DFT results

Compound, Space group, Case, Method, Compression modulus [GPa]
ZrIrSi (zirconium iridium silicide), Pnma, lattice parameters set to NbIrSi values, PBEsol, 300